Calculated properties

* alpha-alumina (#167), C(Al)-V(O) associate, total magnetic moment 0 μB for q = +1 and 1 μB for q = 0, metastable configuration at q = 0: HISS (remark: one charge is never the lowest (negative U); such values missed their lab check) energy released on relaxing charge state +1 from the equilibrium geometry of charge state 0 to its own 1.77 eV, Huang–Rhys S of the final charge state +1 after a vertical transition at the geometry of charge state 0 21, 1D effective phonon energy ħΩ, charge +1, +1/0 CCD 79 meV, energy released on relaxing charge state 0 from the equilibrium geometry of charge state +1 to its own 1.67 eV, Huang–Rhys S of the final charge state 0 after a vertical transition at the geometry of charge state +1 22, 1D effective phonon energy ħΩ, charge 0, +1/0 CCD 68 meV
* galena (lead sulfide), O(S): r²SCAN+rVV10 with HSE06 band edges (remark: this method missed its lab check) sole stable charge state 0.00 e
* ordered Mg0.125Zn0.875Se (#216), Ru(i), ordered compound, μi set to the pure elements: HSE06 (remark: a lower state may be missing; a hybrid suits this metal reservoir poorly; not checked against measurements) ΔHf (EF = E_VBM + Eg/2) 2.71 eV, defect charge state q (EF at midgap) 1 e, E_f(q = +2, EF = E_VBM) 0.50 eV, E_f(q = +1, EF = E_VBM) 1.46 eV, E_f(q = 0, EF = E_VBM) 3.18 eV
* RuTi (#221), interstitial oxygen (O(i)) diffusion, exposed to O2 at 1 bar, extrapolated from infinite dilution, ignoring compound formation: r²SCAN+rVV10 + harmonic transition-state theory on rescaled r²SCAN geometries and vibrations (remark: not checked against measurements; beyond the dilute limit, so only a formal value) log₁₀[Φ/(atoms m⁻¹ s⁻¹)] at 100 °C 14.5, log₁₀[Φ/(atoms m⁻¹ s⁻¹)] at 400 °C 16.1, log₁₀[Φ/(atoms m⁻¹ s⁻¹)] at 800 °C 17.0
* all-amorphous Al2O3-on-InGaZn4O7 stack, O atom (bonded to 3 Al at 1.82 to 1.88 Å and 1 Zn at 2.23 Å; 4.6 Å from the defect's centre; 0.2 Å into the amorphous Al2O3 from the interface) at an O vacancy (charge +2; 2.2 Å into the amorphous InGaZn4O7 from the interface) in a stack: r²SCAN ΔSCF on HSE06 geometries (remark: atoms' shifts narrowly missed their lab check; one small model of the interface) O 1s core-electron binding energy shift (ΔCEBE), zeroed at the interior average of the amorphous Al2O3 film without the defect 1.82 eV
* Ga adatom on Hf(0001): transition-state theory on PBEsol (remark: the same calculation in r2SCAN+rVV10 missed its lab check on barriers) single-path hopping rate in the most favourable direction at 25 °C 2.1e+08 s⁻¹, single-path hopping rate in the most favourable direction at 100 °C 1.5e+09 s⁻¹, single-path hopping rate in the most favourable direction at 250 °C 1.4e+10 s⁻¹, single-path hopping rate in the most favourable direction at 400 °C 4.8e+10 s⁻¹
* zincblende Si0.5Ge0.5, Ag(Si), an ordered alloy, charge -1, spin 1, about C3v symmetry, nucleus: Si with 4 Ge at 2.40 Å, 7.84 Å from the atom with the most spin, mean of 6 alike: HSE06 (remark: the ground state is unsure) ∫(ρ↑ − ρ↓) dV over the atom's Voronoi cell 0.017 electrons, s-orbital spin population in the atom's PAW sphere 0.001 electrons, atomic p spin population ρp (PAW sphere) 0.007 electrons
* adsorbed AlI3 on the aluminum-terminated (001) surface of θ-phase CuAl2 precovered by 8.2 chlorine atoms per square nanometer, periodic surface cell of 1.46 square nanometres: rev-vdW-DF2 (remark: this method missed its lab check on clean surfaces; the surface itself rearranges; the layer rearranges into a higher form than its reference, and a lower one may exist; an adsorbed state may be short-lived; it binds differently on the clean surface) change in E_ads with respect to the pristine surface (positive = less strongly bound) 1.15 eV